{"formula": "CsCe2Se5", "sg": "Cmcm", "xc": "r2SCAN+rVV10", "saturation magnetic polarisation Js [T]": 0.004, "spin polarization of the density of states at the Fermi level [%]": -35}
{"formula": "Sr8Bi4H2O", "sg": "I4/mmm", "xc": "r2SCAN+rVV10 shifted to the HSE06 gap", "calculated offset of the absorption onset above the band gap [eV]": 0.13, "direct-transition absorption onset at α = 10 × 10⁴ cm⁻¹ [eV]": 2.34, "direct absorption coefficient at 589 nm [per μm]": 6.9, "theoretical maximum power conversion efficiency of a 0.5 μm thick solar cell from direct absorption [%]": 27.3}